First-principles data

Crystal & Space group & Case & measured & Theory & Remark & Heat of formation [eV per atom] \\
\hline
Ti3S4Te2 & C2/m & - & - & DFT (LDA) & - & -1.21 \\
Zr6RuIn & R-3 & - & - & DFT (r2SCAN) & - & -0.26 \\
Ba2HfSe4 & P21/m & - & - & BEEF-vdW & doubtful: it includes the strain energy of another functional's geometry & -1.78 \\
dihafnium nitride & P-3m1 & - & - & r²SCAN+SOC & - & -1.37 \\
Fr2TlAlF6 & Fm-3m & - & - & hybrid DFT (HSE06) & - & -3.02 \\
BaMgIn2Ga2 & P-3m1 & - & - & DFT (r2SCAN) & - & -0.35 \\
ZrRuIn & Cmcm & - & - & PET-OMat-S (machine-learned potential) & - & -0.34 \\
HfTi2Te6 & P-31m & sheet, 1 layer & - & r²SCAN+SOC & doubtful: it includes the strain energy of another functional's geometry & -0.84 \\
scheelite-type sodium perrhenate & - & - & formation enthalpy -249.4 kcal/mol (298 K) & SCAN & doubtful: it includes the strain energy of another functional's geometry & -1.92 \\
Fe3Co2Pt & P-3m1 & - & - & SevenNet-l3i5 (machine-learned potential) & - & -0.17 \\
Sc4RuPd3 & P4/mmm & - & - & DFT (r2SCAN) & - & -0.90 \\
KGa & Pnma & - & - & DFT (PBEsol) & - & -0.03 \\
CaTi2In4 & I4/mmm & - & - & DFT (PBEsol) & - & -0.29 \\
Y3Se2S2 & C2/m & - & - & DFT (r2SCAN) & - & -2.30 \\
Hf2Sn2PtSe10 & Cm & nanosheet, number of layers: 1 & - & rVV10 & - & -0.58 \\
ThZr3N4I4 & I4mm & - & - & SevenNet-l3i5+D3(BJ) (machine-learned potential) & - & -1.66 \\
Ga4Se3S & C2/m & - & - & rVV10 & - & -0.60 \\
Cs2ZnCl5 & P4/mmm & - & - & SevenNet-l3i5 (machine-learned potential) & - & -1.41 \\
ZnCd3O8 & R-3 & - & - & hybrid DFT (HSE06) & - & -0.60 \\
SnSSe & Pccm & - & - & r²SCAN+D3(BJ) & - & -0.39 \\
BaSrCuSi2O7 & P21 & - & - & DFT (PBEsol) & - & -2.62 \\
Fe6In2SnPb3 & Imm2 & - & - & DFT (PBEsol) & not the ground state & 0.20 \\
PdNi5Te8 & F-43m & - & - & DFT (r2SCAN) & - & -0.25 \\
Ga4Al2P4SbAs & Cmmm & - & - & SevenNet-l3i5 (machine-learned potential) & - & -0.07 \\
Ti4Nb2Ni9 & Cm & - & - & DFT (PBEsol) & - & -0.30 \\
SrMgCu2Ga2 & P-3m1 & - & - & hybrid DFT (HSE06) & doubtful: it includes the strain energy of another functional's geometry & -0.30 \\
Rh6SnPb & Cmmm & - & - & MS2 & doubtful: it includes the strain energy of another functional's geometry & -0.17 \\
SnGe3Si9C & Cm & - & - & DFT (r2SCAN) & - & 0.16 \\
Ti2Se & C2/m & - & - & mBEEF & doubtful: it includes the strain energy of another functional's geometry & -0.80 \\
Li2ZnSiSe2Te2 & C2 & - & - & DFT (r2SCAN) & - & -0.78 \\
PdPtGe & P63mc & - & - & DFT (r2SCAN) & - & -0.48 \\
CaPdPtGe2 & I-4m2 & - & - & DFT (LDA) & doubtful: it includes the strain energy of another functional's geometry & -0.77 \\